Simulation summary

Within r2SCAN meta-GGA, Mn3SnGe2 (space group P6/mmm) is found to have a bulk modulus K of 70 GPa.